Task: estimate the DFT-r2SCAN result for an O atom (bonded to 1 In and 2 Ga; 3.51 Å from the defect) at interstitial H (charge +1; as a hydroxyl; nearest metals Ga at 2.4 Å, Zn at 2.6 Å, Ga at 3.2 Å, In at 3.2 Å and Ga at 3.4 Å) in amorphous InGaZnO4 of low density (4.75 g/cm³) (remark: not checked against measurements; a learned potential made the glass; includes a lasting rearrangement of the glass; without the cell's charged background, about 0.2 eV higher per unit of positive charge; with the core hole its sign may differ).
Answer: O 1s binding energy shift in the initial-state approximation, relative to the O mean in the pristine film -0.06 eV and initial-state O 1s core-level binding energy shift relative to the same atom in the defect-free structure 0.07 eV